{"formula": "Cd3Mg4SSe6", "sg": "Cm", "xc": "PET-MAD-S 1.6 (machine-learned potential)", "remark": "without LO-TO splitting", "highest phonon wavenumber at q = 0 (without LO–TO splitting) [1/cm]": 327}